{"formula": "a free-standing (110) film of 4 cation layers cut from cubic (fluorite, Fm-3m) CeO2", "case": "bare", "xc": "r2SCAN+rVV10", "remark": "not checked against measurements; the k-mesh can miss a band edge", "electron affinity from the bulk CBM, averaged over both surfaces [eV]": 3.36}
{"formula": "the gas-phase oxidative addition IrCp + SiH2Cl2 → Ir(SiH2Cl)CpCl", "xc": "ωB97X-D3(BJ)", "first reactant's Hirshfeld charge on iridium [e]": 0.05, "length of the reacting Si–Cl bond in the second reactant [Å]": 2.04, "Mayer bond index for the Si-Cl bond that reacts in the second reactant": 1.18, "silicon partial charge in reactant 2 (Hirshfeld scheme) [e]": 0.35}
{"formula": "O-covered RuAl(110) at a coverage of 8.0 O atoms/nm², starting from the clean surface", "case": "surface area of 1.00 nm² per cell", "xc": "r2SCAN+rVV10", "remark": "a rebuilt layer, which a real surface needn't reach; from a provisional projection; r2SCAN+rVV10's magnetism here may be an artefact", "mean ICOHP of the intact Ru–Al back bonds before modification, for surface Ru bonded to 1 O of the added atoms [eV]": -1.95, "avg. ICOHP (Ru–Al back bonds, intact), after modification, surface Ru bound to 1 added O [eV]": -1.33}
{"formula": "the aqueous equilibrium [TaO(OH)3(H2O)2] + HCO3⁻ + H⁺ ⇌ [Ta(HCO3)(OH)4(H2O)] + H2O", "case": "ligand, in any protonation state: carbonate", "xc": "PBE0-D3(BJ)/SMD//B3LYP-D4 with 12 explicit outer waters", "remark": "not checked against measurements, and ωB97M-V/SMD's mean absolute error on binding constants is 1.8 log units", "log K at 25 °C": 5.9}
{"formula": "pair of neutral O and Ta atoms in vacuum", "case": "zero of energy at infinitely separated atoms, lowest electronic state obtained", "xc": "scalar-relativistic MP2", "remark": "not checked against measurements", "potential energy of interaction with the atoms 0.2 Å apart [eV]": 9166.0, "potential energy of interaction with the atoms 0.25 Å apart [eV]": 5599.0, "potential energy of interaction with the atoms 0.3 Å apart [eV]": 3632.9, "potential energy of interaction with the atoms 0.35 Å apart [eV]": 2422.0, "potential energy of interaction with the atoms 0.4 Å apart [eV]": 1660.9, "potential energy of interaction with the atoms 0.45 Å apart [eV]": 1174.2}
{"formula": "adsorbed Si atom on Ir/Si-terminated IrSi(010) (MnP type)", "case": "surface reconstruction not considered", "xc": "PBEsol + transition-state theory with r2SCAN vibrations", "remark": "the same calculation in r2SCAN missed its lab check on pure metals' adatoms; the perfect crystal would probably distort at 0 K; this ideal face wouldn't be stable in equilibrium; the crystal distorts easily, so it may depend on the cell; may not be converged with the cell's size", "log10(δD_s / cm³ s⁻¹) at 100 °C across [100], stoichiometric crystal": -32.1, "log10(δD_s / cm³ s⁻¹) at 300 °C across [100], stoichiometric crystal": -24.0, "log10(δD_s / cm³ s⁻¹) at 400 °C across [100], stoichiometric crystal": -21.8}
{"formula": "amorphous In-Zn mixed oxide with a molar In-to-Zn ratio of 1:1", "case": "In atom (bonded to 6 O; 2.51 Å from the defect) at interstitial H (charge -1; as a hydroxyl; nearest metals Zn at 2.4 Å, Zn at 2.5 Å, In at 2.5 Å, In at 2.6 Å and In at 2.7 Å)", "xc": "LAK on r2SCAN geometries", "remark": "such values missed their lab check, which had only other elements; a learned potential made the glass; it may ionize in a larger cell; metals trap two of the electrons, and in HSE06 such forms are almost never as stable as charge +1; includes a lasting rearrangement of the glass", "C_Q (e²qQ/h) of ¹¹⁵In [MHz]": 201}
{"formula": "gaseous ZnI2", "case": "name: zinc diiodide", "xc": "ωB97X-D3(BJ)", "harmonic vibrational frequency of mode 1 of 4 (ascending order) [cm-1]": 67, "harmonic vibrational frequency of mode 2 of 4 (ascending order) [cm-1]": 68, "harmonic vibrational frequency of mode 3 of 4 (ascending order) [cm-1]": 165, "harmonic vibrational frequency of mode 4 of 4 (ascending order) [cm-1]": 361}
{"formula": "one Pt atom on free-standing monolayer InSe with one Se vacancy in the upper face", "xc": "RPBE on r2SCAN+rVV10 geometries", "remark": "not checked against measurements; a trap on the path costs more to leave; from below, a trap on the path costs more to leave", "top-to-bottom penetration barrier (Eb) from the as-landed adsorbed state [eV]": 2.07, "Eb(bottom→top) through the sheet, referenced to the landing site [eV]": 0.61}
{"formula": "Pt2Al3", "sg": "P-3m1, #164", "case": "Al excess of 0.2 at.%", "xc": "r2SCAN + dilute-defect thermodynamics", "remark": "this method missed its lab check on diffusion in compounds", "effective activation energy for Al-vacancy-mediated diffusion in the basal plane at 300 °C (formation + migration) [eV]": 3.70, "effective activation energy for Pt-vacancy-mediated diffusion in the basal plane at 300 °C (formation + migration) [eV]": 3.17, "Q_eff ⊥ c (300 °C, Pt antisite-vacancy pair, formation + migration) [eV]": 8.01, "Q_eff (E_f + Em) for diffusion via Al interstitials, ⊥ c, 300 °C [eV]": 1.94, "Q_eff (E_f + Em) for diffusion via Pt interstitials, ⊥ c, 300 °C [eV]": 4.90}
{"formula": "H/Si0.25Ge0.75(001)-(2×1) (covered except at the reacting site)", "case": "band of the symmetric Si-H stretch of SiH3 bonded to Si (2 modes per cell) at the reacting site after the step Si2H6(g) → SiH3* + SiH3* (at the two atoms of one dimer (bare Si and bare Si)), in-plane cell area of 2.5 nm²", "xc": "r2SCAN+rVV10", "remark": "the product may have lower forms", "mean length of the bonds involved in the stretch [Å]": 1.486, "Cartesian harmonic force constant k coupling the two atoms along their bond [eV/Å²]": 16.5}
{"formula": "gas-phase negative ion formation via e⁻ + RuOCl4 → RuCl4 + O⁻", "xc": "ωB97M-V//ωB97X-D3(BJ)", "remark": "not checked against measurements; unsure, as CCSD(T) disagrees; a ground state's spin is unsure", "minimum energy thermochemically required for the reaction at 0 K [eV]": 1.42}
{"formula": "InGaZnO4 (indium gallium zinc oxide)", "sg": "P2/m, #10", "case": "nearest-neighbor Vac_{Ga}–H_{i} pair, ordered cations, spin moment of 0 μB in the 0 charge state and 1 μB in the -1 charge state, with the 0 state in a metastable geometry", "xc": "HISS", "remark": "one charge is never the lowest (negative U); a lower electronic state was found; one charge would lose its carrier to a band; such values missed their lab check", "vertical emission energy for radiative electron capture at charge state 0 [eV]": 3.39, "Franck-Condon photoionization energy for hole release from charge 0 [eV]": 0.65}
{"formula": "gaseous NiPr", "case": "name: isopropylnitrene", "xc": "ωB97X-D3(BJ)", "Hirshfeld charge per CH3 group [e]": 0.04, "Hirshfeld partial charge on the CH unit [e]": 0.02, "N partial atomic charge (Hirshfeld) [e]": -0.10, "Hirshfeld spin population per CH3 group": 0.08, "sum of Hirshfeld atomic spin populations over the CH group": 0.17, "N Hirshfeld spin population": 1.67}
{"formula": "monoclinic hafnium(IV) oxide", "sg": "P21/c, #14", "case": "Mo_{Hf} defect, q = +2", "xc": "r²SCAN", "remark": "such values missed their lab check", "O 1s EB(defective) − EB(pristine) in the initial-state picture for an atom 2.3 Å from the defect centre [eV]": 0.46, "O 1s EB(defective) − EB(pristine) in the initial-state picture for an atom 3.6 Å from the defect centre [eV]": 0.33, "O 1s EB(defective) − EB(pristine) in the initial-state picture for an atom 4.4 Å from the defect centre [eV]": 0.56}
{"formula": "gaseous AsS2⁻", "case": "singlet, anion of: arsenic disulfide", "xc": "ωB97X-D3(BJ)", "As partial atomic charge (Hirshfeld) [e]": 0.01, "Hirshfeld net atomic charge on each sulfur [e]": -0.50}
{"formula": "amorphous Si3N4 with 4.3 NH2 and 4.3 NH per nm²", "case": "inhibitor layer of (3-aminopropyl)triethoxysilane (bound by APTES → SiC9H22NO3* + H*, opening a bond of the surface), 1.16 nm² cell", "xc": "rev-vdW-DF2//r2SCAN+rVV10", "remark": "r2SCAN+rVV10 missed its lab check on layers' densities and losses; one patch of a glass that a learned potential made; sensitive to the site; the slab has a lower form; this layer may not form", "reaction energy per additional molecule on increasing the coverage from 0 to 0.9 nm⁻² [eV]": -1.39, "reaction energy per additional molecule on increasing the coverage from 0.9 to 1.7 nm⁻² [eV]": -1.67, "reaction energy per additional molecule on increasing the coverage from 1.7 to 2.6 nm⁻² [eV]": -0.73}
{"formula": "pair of neutral Ag and W atoms in vacuum", "case": "zero of energy at infinitely separated atoms, lowest electronic state obtained", "xc": "scalar-relativistic ωB97M-V", "remark": "not checked against measurements", "potential energy of interaction with the atoms 0.9 Å apart [eV]": 408.5, "potential energy of interaction with the atoms 1 Å apart [eV]": 249.8}
{"formula": "hydrogen transfer step MeC(NiPr)2* + N2H4* → MeC(NiPr)(NHiPr)* + NH2NH* on Cu(111)", "case": "HiPr-amd: N,N'-diisopropylacetamidine, iPr-amd: N,N'-diisopropylacetamidinate", "xc": "RPBE//rev-vdW-DF2", "reaction barrier referenced to the separately adsorbed reactants [eV]": 0.93}
{"formula": "outward diffusion of O at the Ru/Si-terminated CsCl-type RuSi(110) surface", "case": "oxygen at 1.4 atoms/nm², resurfacing from the most favorable site at most 2.15 Å deep to the most favorable surface site", "xc": "r2SCAN+rVV10 on rescaled rev-vdW-DF2 geometries", "remark": "not checked against measurements", "overall activation energy (no ZPE) [eV]": 0.15}
{"formula": "Cu2O(100) with 5.6 bridging OH/nm² (model of native copper oxide)", "case": "reaction O-H* + RuCpEt(CO)2 → O-RuEt(CO)2* + CpH (RuCpEt(CO)2 = dicarbonyl(cyclopentadienyl)(ethyl)ruthenium), A = 1.43 nm² per cell", "xc": "rev-vdW-DF2//r2SCAN+rVV10", "remark": "not checked against measurements", "reaction energy with the products still adsorbed, referenced to the separated reactants [eV]": 0.61, "reaction energy to the fully separated products, referenced to the separated reactants [eV]": 0.89, "energy of the separated products relative to the separated reactants, with surface annealing [eV]": 0.54, "energy cost of desorbing the volatile by-product [eV]": 0.28}
{"formula": "gas-phase dissociation GeCl3(NMe2) → GeCl3 + NMe2", "xc": "B2GP-PLYP-D3(BJ)//ωB97X-D3(BJ)", "remark": "not checked against measurements", "bond dissociation energy (BDE) at 0 K [eV]": 3.15}
{"formula": "tetragonal strontium titanium trioxide", "sg": "I4/mcm, #140", "case": "Vac_{Ti} defect, charge -3, spin 1/2, about C1 symmetry, nucleus: Sr with 12 O at 2.60 to 3.05 Å, 3.05 Å from the atom with the most spin, mean of 2 alike", "xc": "HSE06", "remark": "this charge is never the stable one; some of the distortion may be the host's own; the isotropic part lacks core polarization", "⁸⁷Sr hyperfine principal value A1 (ordered by increasing magnitude) [MHz]": 0.46, "intermediate-magnitude principal value of the ⁸⁷Sr hyperfine tensor [MHz]": 0.99, "principal HFCC A(⁸⁷Sr), greatest in magnitude [MHz]": 0.99}
{"formula": "amorphous SiOCN network in which 11% of the atoms are hydrogen (simulation cell Si40O40N18C10H14)", "case": "reaction Si-C + NH3 → Si-NH2 + H-C of one molecule with one Si-C bond, at one 1.98 Å bond picked for a low transition state and for a low product, with the attacked Si bonded to 2 O, 1 N and 1 C, and the leaving C to 2 H and 2 Si at angles of 97°, 109° and 140° to the bond", "xc": "PBE0-D3(BJ) on r2SCAN+rVV10 geometries", "remark": "barely checked against measurements; the glass is a bond-switching model; probably about 0.2 eV too low, to judge by coupled cluster on molecules", "reaction barrier measured from the free molecule and the empty glass [eV]": 0.14}
{"formula": "the gas-phase reaction Ru(OAc)2 → Ru(OAc) + OAc", "xc": "ωB97M(2)//PBE0-D3(BJ)", "remark": "not checked against measurements", "bond strength as the dissociation enthalpy at T = 298 K [kJ mol⁻¹]": 469.9}
{"formula": "C–O bond scission of adsorbed CO to C* and O* on Ir(211)", "xc": "optB88-vdW//rev-vdW-DF2", "remark": "not checked against measurements", "reaction energy with each species adsorbed separately [eV]": 0.83}
{"formula": "non-crystalline In–Ga–Zn oxide with [In]:[Ga]:[Zn] = 1:4:1", "case": "O atom (bonded to 3 Ga; 3.89 Å from the defect) at interstitial H (charge -1; as a hydroxyl; nearest metals Ga at 2.4 Å, Ga at 2.5 Å, Ga at 2.9 Å, In at 3.1 Å and Ga at 3.3 Å)", "xc": "r²SCAN", "remark": "not checked against measurements; a learned potential made the glass; metals trap two of the electrons, and in HSE06 such forms are almost never as stable as charge +1; without the cell's charged background, about 0.2 eV higher per unit of positive charge; with the core hole its sign may differ", "initial-state O 1s binding energy relative to the average for oxygen in the defect-free film [eV]": 0.45, "initial-state oxygen 1s core-electron binding energy minus that of the same atom without the defect [eV]": -0.08}
{"formula": "amorphous SiO2 with 4.1 OH per 100 Å² of surface", "case": "reaction WF6 → WF5* + F* at a full inhibitor layer of acetic acid (bound by AcOH + OH* → C2H3O2* + H2O; 3.4 per nm²), A = 1.45 nm² per cell", "xc": "ωB97M-V//r2SCAN+rVV10", "remark": "not checked against measurements; one patch of a glass that a learned potential made; other bonds change too; the slab has a lower form", "reaction energy with the products still adsorbed, referenced to the separated reactants [eV]": -0.16}
{"formula": "2×1-reconstructed Si(001), otherwise H-terminated", "case": "reaction H2O(g) → OH* + H* (dissociative adsorption) at neighbouring atoms of two dimers in one row (bare Si and bare Si), A = 2.36 nm² per surface cell", "xc": "r2SCAN+rVV10", "O-Si bond length of the newly formed bond in the product [Å]": 1.66, "H-Si bond length of the newly formed bond in the product [Å]": 1.49}
{"formula": "non-crystalline In–Ga–Zn oxide with [In]:[Ga]:[Zn] = 2:1:1", "case": "O atom (of a hydroxyl; neighbours Zn at 1.94 Å (which has 4 O), Zn at 2.10 Å (5 O), In at 2.21 Å (5 O); H at 1.060 Å; 1.06 Å from the defect) at interstitial H (charge -1; as a hydroxyl; nearest metals Zn at 2.1 Å, Zn at 2.3 Å, Ga at 2.3 Å, In at 2.7 Å and In at 3.0 Å)", "xc": "r2SCAN ΔSCF", "remark": "a learned potential made the glass; it may ionize in a larger cell; metals trap two of the electrons, and in HSE06 such forms are almost never as stable as charge +1; without the cell's charged background, about 0.2 eV higher per unit of positive charge", "O 1s BE shift vs. mean O BE of the defect-free film [eV]": 0.13}
{"formula": "gaseous Co(allyl)(CO)2", "case": "name: (allyl)dicarbonylcobalt", "xc": "binary-encounter-Bethe (BEB) theory on Hartree-Fock orbitals with an ωB97M-V threshold", "remark": "not checked against measurements; its ionization threshold is unsure; Hartree-Fock's electronic state may differ from DFT's", "maximum total ionisation cross section by electron impact [Å²]": 15.7, "electron energy at the ionization cross section maximum [eV]": 89}
{"formula": "the gas-phase reaction HfI4 + Si(CH3)(OSiH3)3 → Hf(CH3)I3 + SiI(OSiH3)3", "case": "second reactant: a molecular model of a methyl; surface modeled: a low-k organosilicate", "xc": "ωB97X-D3(BJ)", "reacting Hf-I bond length in reactant 1 [Å]": 2.64, "Hf–I Mayer bond order in the first reactant (reacting bond)": 1.26, "first reactant's Hirshfeld charge on hafnium [e]": 0.39, "length of the reacting Si–C bond in the second reactant [Å]": 1.84, "Mayer bond index for the Si-C bond that reacts in the second reactant": 1.22, "Hirshfeld charge of the reacting Si atom in the second reactant [e]": 0.57}